Si–O bond cleavage in SiF3-OSiH3 (a cluster model of SiO2) by H3PO4 in aqueous solution, 2 additional explicit water molecules, 1 M etchant, associative mechanism by PBE0-D3(BJ)/SMD//B3LYP-D4 (remark: this method missed its lab check) → reactant-complex free energy at 25 °C, referenced to the free reactants 26.1 kJ/mol, relative Gibbs energy of intermediate 1 (adduct, 25 °C, separated reactants = 0) 12.6 kJ/mol, G_rel(TS2) at 25 °C (Si–O bond making, isolated reactants = 0) 47.8 kJ/mol, second-intermediate free energy referenced to the free reactants (adduct, 25 °C) 28.0 kJ/mol, G_rel of the 3rd intermediate (adduct, T = 25 °C, zero at isolated reactants) 29.3 kJ/mol, Gibbs free energy of the fourth transition state (H transfer) relative to the separated reactants at 25 °C 45.3 kJ/mol
SiH3Cl adsorbed on Ru/Si-terminated CsCl-type RuSi(110) precovered with 7.2 Cl per nm², 0.97 nm² cell by rev-vdW-DF2 (remark: this method missed its lab check on clean surfaces; the layer rearranges into a higher form than its reference, and a lower one may exist; an adsorbed state may be short-lived; it may split as it lands) → change in adsorbate binding energy from the clean surface (positive = weakened, negative = strengthened) 0.80 eV
SiC (silicon carbide) [P6_3mc], C on Si's site at the C core of the basal 90° Shockley partial, 4H polytype, Burgers vector 1/3⟨1-100⟩, line along ⟨11-20⟩, glide plane (0001), core structure: glide set, with the single-period reconstruction, one defect per 12.3 Å of line by DFT (r2SCAN) (remark: this method missed its lab check in Si) → defect–dislocation binding energy for q = 0, positive for attraction 1.02 eV
diamond cubic silicon [Fd-3m], tin-tellurium pair (Sn_{Si}–Te_{Si}), charge +1, spin 1/2, about C3v symmetry, nucleus: Si with 4 Si at 2.35 to 2.36 Å, 5.76 Å from the atom with the most spin, mean of 6 alike by hybrid DFT (HSE06) (remark: probably depends on the cell's size) → Voronoi atomic spin population ρ 0.006 electrons, s contribution to the site's PAW-sphere spin magnetisation 0.002 electrons, Np↑ − Np↓ in the atom's PAW sphere 0.001 electrons
amorphous In-Ga mixed oxide with a molar In-to-Ga ratio of 1:2, In atom (bonded to 5 O and 1 H; to 5 O without the defect; 2.38 Å from the defect) at interstitial H (charge -1; as H on metal; nearest metals Ga at 1.8 Å, In at 2.1 Å, In at 2.4 Å, In at 3.3 Å and Ga at 3.5 Å) by HSE06 on r2SCAN geometries (remark: such values missed their lab check, which had only other elements; a learned potential made the glass; usually not the lowest form at this charge; includes a lasting rearrangement of the glass) → ¹¹⁵In C_Q -245 MHz
wurtzite AlN with Mg on an Al site and O on an N site, paired, at the 180° domain wall on (10-10), zigzag IDB* with a defect of charge 0 per 185 Å² of wall, located at (0.333, 0.667, 0) and (-0.333, 0.333, 0) in non-polar parent coordinates by LDA on r2SCAN+rVV10 geometries (remark: not checked against measurements) → binding energy of the defect to the domain wall, positive for attraction 0.221 eV, magnitude of ΔE between the domains on either side of the wall 0.000 eV
interstitial H near the interface of orthorhombic HfO2(100) on amorphous SiO2, 6.1 Å into the orthorhombic HfO2 from interface 2, bonded to 1 O at charge +1, bonded to 2 Hf at charge -1 by DFT (r2SCAN) (remark: one site in one model; a metastable level in HSE06; the H stays a proton, with its electrons on the stack's own atoms; its depth differs with its charge; the same calculation in HSE06 missed its lab check) → position of the +1/0 level above the valence-band top of orthorhombic HfO2 4.69 eV
(101)-oriented alpha-cristobalite SiO2 with a silanol number of 4.9 OH/nm2 (all single silanols), reaction O-InMe(dmp)* + NH3 → O-In(NH2)(dmp)* + CH4 (co-reactant's ligand exchange; following O-H* + InMe2(dmp) → O-InMe(dmp)* + CH4; the grafted In is bonded to one O of the surface; dmp = 3-dimethylaminopropyl), calculated in a cell of 1.63 square nanometers by transition-state theory on HSE06-D3(BJ)//r2SCAN+rVV10 (remark: r2SCAN+rVV10 missed its lab check on barriers; a higher saddle may lie on the way) → common logarithm of the rate coefficient in s⁻¹ for reaction from the adsorbed state at T = 300 °C 1.0, common logarithm of the rate coefficient in s⁻¹ for reaction from the adsorbed state at T = 400 °C 2.6
GeS2 with an amorphous structure, reaction S-S + HCl → S-Cl + H-S of one molecule with one S-S bond, at one 2.06 Å bond picked as typical, with the attacked S bonded to 1 S and 1 Ge, and the leaving S to 1 S and 1 Ge at an angle of 94° to the bond, with the molecule beside it, before it reacts by r2SCAN+rVV10 (remark: a learned potential made the glass) → distance between the attacked and leaving S atoms 2.07 Å, separation between the S under attack and the incoming molecule's Cl 3.78 Å, distance of the transferred hydrogen atom from the molecule's chlorine atom 1.29 Å, S···H distance (leaving atom to transferred atom) 2.48 Å
gaseous Co(CO)(NO)(py), name: carbonyl(nitrosyl)(pyridine)cobalt by binary-encounter-Bethe (BEB) theory on Hartree-Fock orbitals with an ωB97M-V threshold (remark: not checked against measurements; its ionization threshold is unsure; spin-contaminated) → maximum total electron-impact ionization cross section 19.1 Å², incident electron energy at maximum ionization cross section 92 eV
SiH2I2* dissociation to SiH2I* + I* on the (112) face of Si-terminated tetragonal WSi2 carrying 4.8 CH3 per nm², 1.24 nm² of surface per periodic cell by harmonic transition-state theory on RPBE//rev-vdW-DF2 (remark: the barrier may be too high, as the path starts above the reactants' lowest state; the surface itself rearranges; the layer rearranges into a higher form than its reference, and a lower one may exist) → log10 of the reactive sticking probability at 300 °C, assuming no blocking by the layer -26.2
wurtzite aluminum nitride, beryllium-magnesium pair (Be_{Al}–Mg_{Al}), charge 0, spin 1, about C1 symmetry, nucleus: Al with 4 N at 1.83 to 1.89 Å, 1.89 Å from the atom with the most spin by PBEsol on HSE06 geometries (remark: the sign means little, as η is near 1) → ²⁷Al quadrupolar coupling constant 4.75 MHz
alpha-aluminium oxide, chlorine-oxygen pair (Cl_{O}–O_{i}), charge 0, spin 1/2, about C1 symmetry, nucleus: O with 3 Al at 1.81 to 1.98 Å and 1 O at 1.86 Å, part of the defect, 1.86 Å from the atom with the most spin by hybrid DFT (HSE06) (remark: this charge is never the stable one) → Np↑ − Np↓ in the atom's PAW sphere 0.406 electrons
layered hexagonal AlN alloyed with Be and Ge (16.7% and 16.7% of the cation sublattice, respectively), flat layers imposed, σ = 0, single SQS configuration, Al32Be8Ge8N48 by HSE06 on r2SCAN+rVV10 geometries (remark: not checked against measurements) → energy referenced to the wurtzite polymorph 323.8 meV per formula unit
bare Pt(111) slab, F atom (in ClF; bonded to Cl) of reacted ClF3 (split into ClF (on Pt) and 2 × F (on Pt)), areal coverage of 0.94 per square nanometer by r2SCAN on r2SCAN+rVV10 geometries (remark: other products may be lower) → net Bader charge of the fluorine atom in the ground state -0.43 e, Bader atomic charge q(F) in the core-hole final state, hole charge counted 0.04 e, extra electrons in the adsorbate's Bader volumes with the core hole relative to the ground state (overestimate of charge transfer) 0.82
reactant-side complex in the gas-phase protolytic ligand exchange PtCl2(CO)2 + CH3C(O)OH → Pt(CH3C(O)O)Cl(CO)2 + HCl, singlet state by r2SCAN-D4//ωB97X-D3(BJ) (remark: not checked against measurements) → ΔH(298 K) relative to separated reactants -35.8 kJ/mol
wurtzite ZnO [P63mc], C on O's site, charge +4, C relaxed off the site, like an interstitial beside a vacancy, no free-carrier scattering, 1e20 defects/cm³ by r2SCAN + T-matrix and Boltzmann transport (remark: this method missed its lab check on dopants that give free carriers; the defect's scattering is probably a little low; the longest shear waves are probably too slow; rough, as an atom is too loosely held to be harmonic) → average defect scattering rate of 0.5 THz phonons from the force-constant difference alone 52 ns⁻¹, average defect scattering rate of 1 THz phonons from the force-constant difference alone 230 ns⁻¹
P_Se in freestanding 1L WSe2 (2H phase, biaxial strain ε = +4%) by hybrid DFT (HSE06) (remark: not checked against measurements) → formation energy when neutral (from black P and solid Se) 1.45 eV
diffusion of the pair of substitutional S and a vacancy on Ni sites along the Σ9 (221)[1-10] symmetric tilt grain boundary in CsCl-type NiAl by RPBE (remark: not checked against measurements) → defect segregation energy with respect to bulk NiAl (negative = bound) -1.20 eV
H2(ads) → 2 H(ads) on Al/Ir-terminated IrAl(110), H precoverage 11.7 nm⁻², 1.02 nm² of surface per periodic cell by harmonic transition-state theory on optB88-vdW//rev-vdW-DF2 (remark: the same calculation in rev-vdW-DF2 missed its lab check on clean surfaces' barriers) → lg(k_fwd/s⁻¹) at 200 °C -1.2, lg(k_fwd/s⁻¹) at 300 °C 0.6, lg(k_fwd/s⁻¹) at 400 °C 1.9, log10 of the reverse rate constant in s⁻¹ at 300 °C, per site at unit coverages -2.3, log10 of the reactive sticking probability at 300 °C, assuming no blocking by the layer -10.9
polar orthorhombic (Pca21) HfO2 with Sr on 3.12% of the cation sites and Ta on 6.25% of the cation sites, stress-free, one quasi-random Hf29Ta2SrO64 cell by r2SCAN+rVV10 (remark: not checked against measurements) → a-axis lattice parameter 5.240 Å, lattice constant b 5.026 Å, unit-cell edge c 5.055 Å
HfO2 (hafnium dioxide), recoiling Hf atom, baddeleyite-type monoclinic phase, a < b < c, β = 99°, 7 O neighbours, 192 atoms at 0 K, PKA launched ≈3° from a reversed bond vector (pointing away from that bonded atom), at 16° to the closest bond vector and 68° to the c axis, impact parameter 0.6 Å to the O atom 2.1 Å along the path by r2SCAN molecular dynamics → maximum displacement of the primary knock-on atom after a recoil of 42.8 eV 2.64 Å, maximum displacement of the primary knock-on atom after a recoil of 51.4 eV 3.34 Å, maximum displacement of the primary knock-on atom after a recoil of 56.3 eV 3.78 Å, maximum displacement of the primary knock-on atom after a recoil of 61.6 eV 4.73 Å
TiSi2 (titanium disilicide) [Cmcm], osmium diffusing by the vacancy mechanism, Ti-site substitution plus Ti vacancy, a < c < b cell convention by PBEsol on r2SCAN geometries (remark: not checked against measurements) → Eb(solute–vacancy), with Eb > 0 for attraction 0.20 eV
rutile stannic oxide [P4_2/mnm], substitutional selenium on the oxygen site, charge q = 0, with off-site relaxation of Se, avg. over directions by PBEsol (partly with r2SCAN force constants) + T-matrix and Boltzmann transport (remark: the same calculation in r2SCAN missed its lab check) → n_defect for a 10% reduction in κL at 300 K 1.9e+19 cm⁻³, n_defect for a 50% reduction in κL at 300 K 2.8e+20 cm⁻³
non-crystalline In–Ga–Zn oxide with [In]:[Ga]:[Zn] = 1:3:6, O atom (bonded to 1 Ga and 2 Zn; 2.80 Å from the defect) at an O vacancy holding two H (charge 0; as two H on metals; the missing O was bonded to 4 Zn; nearest metals Zn at 1.8 Å, Zn at 2.1 Å, Zn at 2.4 Å, Zn at 2.8 Å and Ga at 3.4 Å) by LAK on r2SCAN geometries (remark: such values missed their lab check; a learned potential made the glass) → electric quadrupole coupling constant C_Q of the O-17 nucleus 3.26 MHz
Cu2Al3 [P-3m1], O at a vacancy of Cu near Cu on Al's site, on one Al 2d site by DFT-PBEsol (remark: not checked against measurements) → formation energy relative to that of interstitial O next to a vacancy of Al, vacancy on the 2d Al site -1.30 eV
ordered In0.25Al0.75P [P-43m], molybdenum in an interstitial position, ordered phase of the alloy by DD-RSH-CAM (remark: a lower state may be missing; less sure for a partly filled d or f shell; this method missed its lab check) → trap level Et − Ev (2+/1+) 0.77 eV, trap depth Ec − Et (2+/1+) 1.78 eV, trap level Et − Ev (1+/0) 1.39 eV, trap depth Ec − Et (1+/0) 1.16 eV
ZrO2 (zirconium oxide) [P4_2/nmc], (101)-oriented surface, tetragonal structure, 17.8 Å slab, relaxed in the 1×1 cell, cut between atomic planes 1.17 Å apart, with O outermost on both sides, for the O atom 0.21 Å below the outermost atom by DFT (r2SCAN) → outward displacement from the ideal bulk position 0.03 Å, magnitude of the lateral shift from the unrelaxed bulk position 0.02 Å, partial charge from Bader analysis -1.35 e, minimum O-Zr distance 2.12 Å
intermediate of the gas-phase ligand exchange Ir(acac)(cod) + AlCl3 → Ir(cod)Cl + Al(acac)Cl2, singlet, with both the old and the new bonds; acac: acetylacetonate, cod: 1,5-cyclooctadiene by ωB97M-V//ωB97X-D3(BJ) (remark: not checked against measurements) → ΔH(298 K) relative to separated reactants -145.3 kJ/mol
gaseous BiCl2, name: bismuth dichloride by binary-encounter-Bethe (BEB) theory on G0W0 levels//ωB97X-D3(BJ) (remark: not checked against measurements) → total electron impact ionisation cross-section at 10 eV 0.242 Å², total electron impact ionisation cross-section at 12 eV 0.737 Å², total electron impact ionisation cross-section at 15 eV 2.82 Å², total electron impact ionisation cross-section at 20 eV 5.84 Å², total electron impact ionisation cross-section at 30 eV 9.52 Å², total electron impact ionisation cross-section at 50 eV 11.9 Å²
Br-doped InGaZnO4 (R3m, 6.25% of O sites substituted, 3.1×10²¹ cm⁻³), Ga and Zn in separate layers, periodic neutral dopants, site beside 1 Ga and 3 Zn, undoped r2SCAN lattice, site symmetry 3m, no SOC by DFT (r2SCAN) (remark: not checked against measurements; the structure may be peculiar to so small a cell) → spectral weight retained by the unfolded band at EF 66 %, Br-derived fraction of the band at the Fermi level EF 1.0 %, contribution of the replaced host atom to the band at the Fermi surface before doping 2.6 %
bulk SnF4 [I4/mmm], etch reaction SnF4(s) + 3 H2(g) → SnH3F(g) + 3 HF(g) by ωB97M-V//r2SCAN+rVV10 (remark: only r2SCAN+rVV10 has a lab check's verdict) → overall energy of reaction per atom etched 2.69 eV